DFT results

PBEsol predicts that orthorhombic HfCoAs (Pnma, no. 62) has an E_form of -0.89 eV/atom.
PBEsol gives the (21-30) surface of Sc2RuAl3 (P63/mmc) a surface energy per unit area of 1.66 J/m^2.
r2SCAN predicts that orthorhombic TiV3C(102) surface (Pnma, no. 62) has a surface energy per unit area of 2.59 J/m^2.
r²SCANh gives tetragonal NaCu23Ta8Se32 (P-42m, no. 111) an E_form of -0.67 eV/atom.
PBEsol predicts that a Vac(Sc)[0] center in orthorhombic Sc6TcPd5 (Cmmm, no. 65) has a change in net magnetic moment per vacancy of 0.00 μB.
HSE06+D3 predicts that monoclinic AgHg2InS4 (Cm, no. 8) has a computed bandgap energy of 0.74 eV.
r2SCAN predicts that cubic TaNb6In (Pm-3, no. 200) has an E_form of -0.07 eV/atom.
r2SCAN predicts that orthorhombic CaPtGe2(100) surface (Immm, no. 71) has a surface energy per unit area of 1.03 J/m^2.